Computed values

At the rVV10 level, MgSnO2 [I4mm] (remark: without LO-TO splitting) shows a highest optical phonon frequency at Γ of 551 1/cm.